formula; space group; method; PBEsol gap of the bands other than f, at the valence in the Hubbard-I limit [eV]
CaEuN2; C2/m; DFT-PBEsol; 0.0
EuLu2O4; Pnma; DFT-PBEsol; 3.2